First-principles data

* fcc Fe (Fm-3m, no. 225): MACE-MPA-0 (machine-learned potential) (remark: not the ground state) longitudinal sound velocity vl (polycrystalline) 4.266 km s⁻¹, transverse elastic wave velocity in the polycrystal 2.896 km s⁻¹, Debye temperature from elastic constants 432.2 K; vs measured: Fe (Im-3m): longitudinal speed of sound 5920 m/s (acoustic wave velocities), transverse speed of sound 3.22 km/s, Debye temperature 467 K (bulk Fe, approximate value)
* rocksalt VN: PBE longitudinal sound velocity vl (polycrystalline) 9.279 km s⁻¹, transverse elastic wave velocity in the polycrystal 5.116 km s⁻¹, Debye temperature from elastic constants 824.0 K; vs measured: Debye temperature 420 K (calorimetric)